Simulation summary

With r2SCAN, we obtain for HfTiVN3 (I4mm) a density of states N(E) averaged over approximately E$_{F}$ ± 0.2 eV of 0.490 states/eV per atom.

Calculations on c-Si with HSEsol yield a computed electronic band gap of 1.13 eV. As measured, it has a band gap of 1.12 eV (adamantine, 300 K).